Calculated properties

gas-phase dissociative electron attachment e⁻ + InMe2(AsH3) → InMe(AsH3)⁻ + CH3 / ωB97M-V//ωB97X-D3(BJ) (remark: not checked against measurements) / thermodynamic threshold energy at 0 K 1.09 eV
hexagonal gallium mononitride, iron on the gallium site, charge -1, spin 2, about Cs symmetry, nucleus: Ga with 4 N at 1.91 to 1.97 Å, 3.18 Å from the atom with the most spin, mean of 2 alike / HSE06 (remark: the isotropic part lacks core polarization) / gallium-69 hyperfine parameter along the principal axis of weakest coupling 2.78 MHz / intermediate-magnitude principal value of the ⁶⁹Ga hyperfine tensor 3.42 MHz / ⁶⁹Ga A-tensor eigenvalue of largest magnitude 4.96 MHz
reaction Si2H6* + Cl* → SiH3SiH2* + HCl* on Si-terminated NbSi2(10-12) / RPBE//rev-vdW-DF2 (remark: not checked against measurements) / reaction energy at infinite separation of the adsorbed species 0.57 eV
aqueous conversion of [Bi(C2H8N2)(H2O)5]³⁺ (distorted pentagonal bipyramidal, singlet, ligand bound by 2 amine N) to [Bi(C2H9N2)(OH)(H2O)4]³⁺ (pentagonal pyramidal, singlet, ligand bound by 1 amine N, protonated at amine N), balanced by liquid water; ligand, in any protonation state: ethylenediamine / r2SCAN-D4/SMD//B3LYP-D4 with no outer waters (remark: not checked against measurements) / standard free energy change ΔG° at 25 °C 2.5 kJ/mol
P21/c monoclinic phase of HfO2 with Al dopants on 6.25% of cation sites and V co-dopants on 6.25%, zero stress, one Hf28Al2V2O64 special quasirandom structure (SQS) / LDA (remark: not checked against measurements) / ε_∞ (mean) 5.32
La-substituted wurtzite AlN (33.3% cation-site substitution), (0001) film, -2% biaxial strain, one Al32La16N48 SQS / PBEsol (remark: not checked against measurements) / unit-cell parameter a 3.309 Å / c-axis lattice constant 5.484 Å
bare RuAl(110), Cl atom (bonded to Al and 2 Ru of the surface; one of 3 alike) of reacted Si2Cl6 (split into Cl3Si2 (on Ru) and 3 × Cl (on Al and Ru)), coverage 1.00 per nm² / RPBE ΔSCF on r2SCAN+rVV10 geometries (remark: not checked against measurements; other products may be lower) / chemical shift of the chlorine 2p3/2 binding energy relative to chlorine bonded to silicon in Si2Cl6 vapour, corrected by adding the work function of the adsorbate-free surface -2.72 eV
Si0.5Ge0.5(100)-(2×1), with one H on each dimer atom, surface Si atom (bonded to Si and 2 Ge, and to Hf of the adsorbate; 0.1 Å above the adsorbate-free surface's top heavy atom) beside the adsorbed product of the step Si-H* + Hf(NMe2)4 → Si-Hf(NMe2)3* + HNMe2, coverage 0.82 per nm² / HSE06 ΔSCF on r2SCAN+rVV10 geometries (remark: its lab check passed, but had no case like this; one random arrangement of the alloy; the product may have lower forms) / BE(Si 2p3/2) relative to E_vac of the surface prior to adsorption (single-line experimental calibration) 103.62 eV / silicon 2p3/2 core-electron binding energy shift (ΔCEBE) from the same level in the substrate -0.38 eV
NiSi2 (nickel disilicide) in Fm-3m, #225, fluorine interstitial / LAK + defect scattering theory (remark: not checked against measurements; the real crystal may never be dilute in its defects; may not be converged with the cell's size) / residual resistivity increase per at.% of defects, dilute limit 0.929 μΩ cm per at.%
carbon-bridged OSG (SiCOH) with bridging CH2:O = 1:3 (model Si32C16O48H32), one Cl2 molecule, at the minimum-energy site of one simulation cell, centre 2.85 Å from the closest atom of the guest-free glass, closest contact Cl···H = 2.42 Å / r2SCAN on r2SCAN+rVV10 geometries (remark: not checked against measurements; the glass is a bond-switching model; for the intact gas, which may also react with the glass) / dissolution energy (referenced to the free gas, negative if favorable) -0.20 eV
decomposition of adsorbed CCN to adsorbed CN and adsorbed atomic carbon on Co/Si-terminated CoSi(100) / RPBE//rev-vdW-DF2 (remark: not checked against measurements; the surface itself rearranges) / reaction energy at infinite separation of the adsorbed species 0.74 eV
Mo in Im-3m, Ar migration by the interstitial mechanism, at the highest saddle for diffusion in three dimensions, Ar next to 5 Mo / r²SCAN / net Bader charge of argon -0.53 e / V_Bader(Ar) 12.1 Å³
neutral Zn atom interacting with a neutral Tc atom in vacuum, different orbitals for different spins, lowest state found / scalar-relativistic r2SCAN / ⟨S^2⟩ at 2.2 Å separation 8.82 / ⟨S^2⟩ at 2.4 Å separation 8.83
H atom loss on electron ionization of gaseous NbH5 leaving a rearranged NbH4⁺ cation and 2 free electrons / r2SCAN-D4//ωB97X-D3(BJ) (remark: not checked against measurements) / thermodynamic threshold energy at 0 K 10.16 eV
regular Si-Si bond with added O near the interface of nitrided SiO2 on Si(001), 1.2 Å on the silicon side of interface no. 1 / r²SCAN (remark: one site in one model; shallow levels aren't counted) / most stable charge state over the full Si bandgap 0.00 e
surface step CH3C(O)N* + O* → CH2C(O)N* + OH* on the (111) face of copper / r2SCAN+rVV10//rev-vdW-DF2 (remark: the same calculation in rev-vdW-DF2 missed its lab check) / ΔE‡ from the separately adsorbed reactants 1.19 eV